Relaxed structures from a DFT study of Y on Hf's site next to interstitial H in HfO2 (Pca21)

They can include metastable forms, forms that only their symmetry keeps from distorting, and reference structures, such as a clean host or a free molecule. Many lattices were held, and may come from another functional. Learned potentials proposed many of the starting structures, and made any amorphous part.

A supercell with the defect (1 H, 47 Hf, 96 O and 1 Y atoms, charge -1, net moment 1 μB), relaxed in HSE06:
145
Lattice="-5.2461 -10.0602 5.0588 -5.2461 5.0301 -10.1176 5.2461 -5.0301 -10.1176" pbc="T T T"
Hf -0.177 -1.175 -17.691
O -1.403 -4.834 -16.437
O -1.409 0.195 -16.448
O -0.709 -2.171 -15.887
Hf -2.441 -6.202 -15.169
Hf 0.178 -3.853 -15.178
Hf -2.447 -1.165 -15.16
O -3.919 -0.265 -13.956
O -3.833 -5.22 -13.914
O -1.212 -4.836 -13.91
O -1.145 0.114 -13.949
O -4.532 -7.89 -13.368
O -1.918 -7.199 -13.356
O 0.712 -2.865 -13.366
O -4.556 -2.89 -13.33
O -1.929 -2.17 -13.344
Hf -2.797 -8.9 -12.654
Hf -5.41 -6.198 -12.66
Hf -0.174 -6.202 -12.644
Hf -2.795 -3.857 -12.633
Hf 2.451 -3.857 -12.644
Hf -0.157 -1.186 -12.631
Y -2.774 1.165 -12.602
O -4.031 -10.247 -11.382
O -1.405 -9.867 -11.386
O -4.029 -5.226 -11.38
O 1.218 -5.222 -11.388
O -1.408 -4.86 -11.384
O 3.827 -4.833 -11.378
O -4.063 -0.252 -11.322
O -1.316 0.119 -11.318
O -5.94 -7.202 -10.887
O -3.315 -7.896 -10.837
O -0.696 -7.198 -10.826
O -3.313 -2.88 -10.812
O 1.924 -2.862 -10.838
O -5.962 -2.179 -10.823
O -0.707 -2.216 -10.837
O -3.355 2.131 -10.604
Hf -2.442 -11.229 -10.109
Hf -5.07 -8.88 -10.113
Hf 0.182 -8.886 -10.114
Hf -2.444 -6.212 -10.115
Hf 2.805 -6.205 -10.118
Hf 0.18 -3.868 -10.114
Hf -5.064 -3.844 -10.118
Hf -2.444 -1.176 -10.1
Hf -5.076 1.163 -10.076
O -3.806 -10.236 -8.852
O -1.199 -9.872 -8.857
O 1.412 -5.224 -8.86
O -6.455 -4.807 -8.867
O -1.21 -4.841 -8.853
O 4.029 -4.841 -8.856
O -3.83 -5.218 -8.85
O -3.838 -0.207 -8.819
O -6.47 0.177 -8.838
O -1.212 0.193 -8.831
O -7.049 -7.173 -8.479
O -1.909 -12.226 -8.298
O -4.522 -7.874 -8.309
O 0.708 -7.892 -8.295
O -1.907 -7.195 -8.304
O 3.325 -7.198 -8.309
O -4.536 -2.865 -8.29
O 0.709 -2.858 -8.316
O -7.162 -2.162 -8.285
O -1.913 -2.171 -8.3
O -4.585 2.131 -8.21
Hf -0.162 -11.228 -7.586
Hf -2.784 -8.883 -7.585
Hf 2.454 -8.885 -7.578
Hf -5.387 -6.164 -7.594
Hf -0.162 -6.198 -7.582
Hf -8.034 -3.857 -7.585
Hf -2.785 -3.854 -7.58
Hf 2.452 -3.855 -7.592
Hf -5.41 -1.172 -7.569
Hf -0.176 -1.175 -7.58
Hf -2.796 1.188 -7.588
H -7.72 -6.543 -7.256
O -3.994 -10.257 -6.332
O 1.224 -10.244 -6.323
O -1.388 -9.862 -6.332
O -9.307 -5.175 -6.321
O -4.001 -5.219 -6.319
O 1.229 -5.205 -6.346
O -6.584 -4.755 -6.321
O -1.396 -4.841 -6.326
O -4.021 -0.188 -6.309
O -1.405 0.2 -6.318
O -0.698 -12.221 -5.78
O -3.318 -7.895 -5.771
O 1.922 -7.889 -5.765
O -5.941 -7.208 -5.809
O -0.697 -7.193 -5.771
O -8.565 -2.853 -5.772
O -3.321 -2.859 -5.771
O 1.914 -2.843 -5.803
O -0.717 -2.167 -5.787
O -3.313 2.169 -5.755
O -5.928 -2.137 -5.742
Hf -2.441 -11.228 -5.067
Hf -5.067 -8.903 -5.062
Hf -7.69 -6.195 -5.1
Hf -2.445 -6.196 -5.054
Hf 0.179 -3.854 -5.05
Hf -2.448 -1.164 -5.054
Hf 0.167 -13.909 -5.047
Hf 0.181 -8.879 -5.05
Hf -5.064 -3.847 -5.049
O -3.836 -10.247 -3.807
O -1.218 -9.869 -3.811
O -9.092 -5.232 -3.801
O -3.846 -5.22 -3.795
O -6.466 -4.839 -3.801
O -1.243 -4.818 -3.793
O -3.841 -0.188 -3.793
O -1.21 0.196 -3.795
O -1.912 -12.225 -3.263
O -1.915 -7.191 -3.251
O 0.65 -2.808 -3.303
O -4.54 -7.885 -3.25
O -7.159 -7.186 -3.231
O -4.547 -2.867 -3.228
O -1.951 -2.143 -3.229
Hf -2.8 -8.872 -2.544
Hf -5.427 -6.2 -2.531
Hf -0.167 -6.192 -2.529
Hf -2.795 -3.856 -2.523
Hf -0.183 -1.17 -2.529
O -4.033 -10.232 -1.286
O -1.397 -9.857 -1.295
O -4.03 -5.218 -1.264
O -1.413 -4.848 -1.263
O -3.324 -7.89 -0.724
O -5.94 -7.19 -0.709
O -3.322 -2.866 -0.705
O -0.703 -2.174 -0.72
Hf -2.441 -11.203 -0.059
Hf -5.068 -8.88 0.002
Hf -2.445 -6.207 0.008
O -3.819 -10.24 1.246
O -3.833 -5.216 1.266
O -4.53 -7.883 1.805
